Task: estimate the r²SCAN result for CaZn₄Al₂ (I4/mmm, tetragonal).
Answer: ⟨q_Bader⟩(Ca) 1.34 e, ⟨q_Bader⟩(Zn) -0.58 e and ⟨q_Bader⟩(Al) 0.48 e

Task: estimate the r²SCAN result for ScIr₃B₃ (P6₃/m, hexagonal).
Answer: ⟨q_Bader⟩(Sc) 1.70 e, ⟨q_Bader⟩(Ir) -0.77 e and ⟨q_Bader⟩(B) 0.20 e

Q: What does r²SCAN give for SrCa₂Pt₂ (Cmc2₁, orthorhombic)?
A: The ⟨q_Bader⟩(Sr) is 1.35 e, the ⟨q_Bader⟩(Ca) is 1.28 e and the ⟨q_Bader⟩(Pt) is -1.95 e.

Task: estimate the r²SCAN result for ordered LaNi₂Sn₁.₅Ge₀.₅ (P4̄m2, tetragonal).
Answer: ⟨q_Bader⟩(La) 1.53 e, ⟨q_Bader⟩(Ni) -0.54 e, ⟨q_Bader⟩(Sn) -0.17 e and ⟨q_Bader⟩(Ge) -0.37 e

Q: What does r²SCAN give for LaIrZnAl (R3m)?
A: The ⟨q_Bader⟩(La) is 1.49 e, the ⟨q_Bader⟩(Ir) is -2.82 e, the ⟨q_Bader⟩(Zn) is -0.32 e and the ⟨q_Bader⟩(Al) is 1.65 e.

Task: estimate the r²SCAN result for Sr₂Ni₃PdSb₄ (P4̄m2, tetragonal).
Answer: ⟨q_Bader⟩(Sr) 1.40 e, ⟨q_Bader⟩(Ni) -0.34 e, ⟨q_Bader⟩(Pd) -0.63 e and ⟨q_Bader⟩(Sb) -0.29 e

Task: estimate the r²SCAN result for MgGa₂GeN₄ (I4̄2m, tetragonal).
Answer: ⟨q_Bader⟩(Mg) 1.70 e, ⟨q_Bader⟩(Ga) 1.63 e, ⟨q_Bader⟩(Ge) 2.05 e and ⟨q_Bader⟩(N) -1.75 e

Q: What does r²SCAN give for Y₃RhPd₂Sn₃ (P6̄2m, hexagonal)?
A: The ⟨q_Bader⟩(Y) is 1.69 e, the ⟨q_Bader⟩(Rh) is -1.20 e, the ⟨q_Bader⟩(Pd) is -1.46 e and the ⟨q_Bader⟩(Sn) is -0.32 e.

Q: What does r²SCAN give for MgSnP2O7 (P-1)?
A: The ⟨q_Bader⟩(Mg) is 1.80 e, the ⟨q_Bader⟩(Sn) is 1.52 e, the ⟨q_Bader⟩(P) is 3.88 e and the ⟨q_Bader⟩(O) is -1.58 e.

Task: estimate the r²SCAN result for BaMg₂Ag₂ (I4/mmm, tetragonal).
Answer: ⟨q_Bader⟩(Ba) 1.22 e, ⟨q_Bader⟩(Mg) 1.23 e and ⟨q_Bader⟩(Ag) -1.85 e

Q: What does r2SCAN+rVV10 give for CaPbSn2Cl8 (P-1)?
A: The ⟨q_Bader⟩(Ca) is 1.61 e, the ⟨q_Bader⟩(Pb) is 1.36 e, the ⟨q_Bader⟩(Sn) is 1.36 e and the ⟨q_Bader⟩(Cl) is -0.71 e.

Q: What does r²SCAN give for TmFe4Al8 (I4/mmm)?
A: The ⟨q_Bader⟩(Tm) is 1.47 e, the ⟨q_Bader⟩(Fe) is -2.05 e and the ⟨q_Bader⟩(Al) is 0.84 e.

Task: estimate the r2SCAN+rVV10 result for Nb₂NiSe₄S₂ (C2/m, monoclinic).
Answer: ⟨q_Bader⟩(Ni) 0.41 e, ⟨q_Bader⟩(Nb) 1.74 e, ⟨q_Bader⟩(Se) -0.60 e and ⟨q_Bader⟩(S) -0.75 e

Q: What does r2SCAN+rVV10 give for KGdNb₆Cl₁₈ (R3, rhombohedral)?
A: The ⟨q_Bader⟩(K) is 0.90 e, the ⟨q_Bader⟩(Gd) is 2.12 e, the ⟨q_Bader⟩(Nb) is 1.39 e and the ⟨q_Bader⟩(Cl) is -0.63 e.

Q: What does r²SCAN give for Na₃Nd(BO₃)₂ (P2₁/c, monoclinic)?
A: The ⟨q_Bader⟩(Na) is 0.88 e, the ⟨q_Bader⟩(Nd) is 2.25 e, the ⟨q_Bader⟩(B) is 2.38 e and the ⟨q_Bader⟩(O) is -1.61 e.

Task: estimate the r2SCAN+rVV10 result for C24H26N4S2 (P-1).
Answer: ⟨q_Bader⟩(C) 0.16 e, ⟨q_Bader⟩(H) 0.02 e, ⟨q_Bader⟩(N) -1.27 e and ⟨q_Bader⟩(S) 0.29 e